r2SCAN+rVV10 gives a top Co atom (originally bonded to 5 Cl) carrying 1 I (the surface has 1 Cl fewer) on (10-14) CoCl2 surface (A = 1.49 nm² per surface cell) a Bader charge q of the cobalt atom of 1.13 e, a Co atom outward displacement of 0.08 angstrom, a d_min(Co–surface) of 2.33 angstrom and a number of remaining Co–surface bonds of 4.